DFT results

We ran r²SCAN on Ba5Mg30P7 (P4/mmm, no. 123) and found that its formation enthalpy is -0.42 eV/atom. We ran r²SCAN+rVV10 on Sn3S2Cl2 (R-3m, no. 166) and found that its volume per atom is 26.4 Å³/atom. When SbSeI (Pnma, no. 62) is calculated with derived from a calculation of effective masses (r²SCAN on HSE06+D3's structure, without spin-orbit coupling), the r2SCAN limited electron DOS effective mass is 0.92 m0. We ran PBEsol on ZrCuSi (I4/mmm, no. 139) and found that its phonon-limited resistivity along the most conductive direction at 300 K is 12.94 μΩ·cm, its ratio of the resistivity along the least conductive direction to that along the most conductive is 1.07, its ρph(77 K) from Ziman's resistivity formula is 1.45 μΩ·cm, its temperature coefficient of the phonon-limited resistivity at 300 K is 0.39 % per K, its Drude scattering time τ at 300 K is 22.0 fs and its PBEsol plasma energy is 4.10 eV. When Au2BrCl (Cmm2, no. 35) (temperature: 300, carriers: holes, doping: 19) is calculated with phonons at Γ and the response to a field (r²SCAN+rVV10), the ε_static as supplied to AMSET is 6.2 and the ħω_po is 15 meV. We ran phonons alone in PBEsol, at 300 K on PtCuZn (Cmmm, no. 65) and found that its electronic mean free path ℓ at T = 300 K is 21.5 nm. We ran r²SCAN on TiGePo (P4/nmm) and found that its ρ(300 K) for 8 nm × 8 nm wire from r2SCAN is 31.4 μΩ·cm. When ZnMnF4 (P-4m2) is calculated with r²SCAN+U, the theoretical energy gap is 3.10 eV. When K4CuCl3 (Pm-3m, no. 221) is calculated with r²SCAN+rVV10, the volume per atom is 31.6 Å³/atom. We ran r²SCAN+D4 on LiSc(CN2)2 (C2/m, no. 12) and found that its volume per atom is 11.2 Å³/atom. We ran PBEsol, at 300 K with vibrations on DyPtGa (Pnma, no. 62) and found that its vibrationally corrected PBEsol equilibrium volume at 300 K is 19.06 Å³/atom. When CsHfS2 (R-3m, no. 166) is calculated with PBE, the magnetization M is 0.00 μB per atom. When Cs4UO5 (I4/m) (temperature: 300) is calculated with Boltzmann equation in PET-OMat, on a structure that the potential relaxed and DFT didn't, the ratio of coherences' conductivity κC to total lattice thermal conductivity at 300 K (Boltzmann equation, machine-learned force field) is 9 %, the relative contribution of four-phonon processes to the scattering of heat-carrying modes at 300 K, from the Boltzmann transport equation with a machine-learned potential is 27 % and the cutoff MFP giving half of the total lattice thermal conductivity at 300 K by the BTE with a machine-learned force field is 5.5 nm. When BiNiO3 (R3c, no. 161) is calculated with r²SCAN, the theoretical direct gap Eg^dir is 0.58 eV. When RbZr3C2O2 (R-3m, no. 166) is calculated with phonons alone in r²SCAN, at 300 K, the electronic mean free path ℓ at T = 300 K calculated with r²SCAN is 13.4 nm. When NaAlSiO4 (P1, no. 1) (NSP calculation) is calculated with r²SCAN+rVV10, the formation enthalpy is -2.98 eV/atom. In the lab, NaAlSiO4 (phase not stated) shows a formation enthalpy of -2092.8 kJ/mol (298 K).